DFT results

At the HSE06 level, V_O + 2 H near the a-HfO2/a-Al2O3 interface (a-Al2O3 side of interface 1, d = 0.1 Å) (remark: one site in one model; a metastable level; the passivant doesn't stay bonded at the defect; a nearby site is lower; a lower state of another sort isn't counted; this method missed its lab check) shows a (+3/+2) charge transition level above the VBM of amorphous HfO2 of 0.69 eV.